{"formula": "Zn7Ni3", "sg": "#12", "xc": "r2SCAN", "mean Bader basin volume (Ni) [Å³]": 12.8, "mean Bader basin volume (Zn) [Å³]": 12.2}